Computed values

Q: What does PBE0 give for CsBiAsF7 (P1)?
A: The theoretical band-gap energy is 6.47 eV.

Task: estimate the DFT-r2SCAN result for Rb2TiWO6 (R3m, rhombohedral).
Answer: theoretical band-gap energy 2.89 eV

Task: estimate the DD-r2SCANH with spin-orbit coupling result for CaMoTeO6 (P-421m, tetragonal).
Answer: theoretical band-gap energy 5.23 eV

Q: What does an optimally tuned hybrid with spin-orbit coupling give for mercurous tungstate (Hg2WO4) (C2/c, monoclinic)?
A: The theoretical band-gap energy is 3.23 eV.

Q: What does DFT-HSE06 give for Na2Ta2O5F2 (Ima2)?
A: The theoretical band-gap energy is 4.78 eV.

Task: estimate the DFT-HSE06 result for potassium dichromate (K2Cr2O7) (C2/m, monoclinic).
Answer: theoretical band-gap energy 4.10 eV

Task: estimate the DFT-HSE06 result for Sr3SnS4 (Pm-3m, cubic).
Answer: theoretical band-gap energy 0.86 eV

Task: estimate the DFT-HSE06 result for SbAsO4 (P21/m, monoclinic).
Answer: theoretical band-gap energy 4.79 eV

Q: What does GW (G0W0@r2SCAN) give for Ba3SbI3 (Pm-3m) (start: r²SCAN)?
A: The theoretical band-gap energy is 1.97 eV.

Task: estimate the DFT-r2SCAN result for TbTaOs2 (Fm-3m, cubic) (remark: 4f levels left out).
Answer: theoretical band-gap energy 0.00 eV

Task: estimate the DFT-r2SCAN result for KPt3P4 (P6/mmm, hexagonal).
Answer: theoretical band-gap energy 0.00 eV

Task: estimate the r2SCAN+rVV10 result for RbSrAs (P63/mmc, hexagonal).
Answer: theoretical band-gap energy 1.26 eV

Q: What does DFT-HSE06 give for Sr4Bi2O (I4/mmm)?
A: The theoretical band-gap energy is 1.42 eV.

Q: What does DFT-r2SCAN give for Na3Lu2(PO4)3 (C2/c, monoclinic)?
A: The theoretical band-gap energy is 5.42 eV.

Q: What does r2SCAN+rVV10 give for KPbBi2 (P4/mmm)?
A: The theoretical band-gap energy is 0.00 eV.

Q: What does DFT-r2SCAN give for K4Ba5W7O28 (P-4)?
A: The theoretical band-gap energy is 4.08 eV.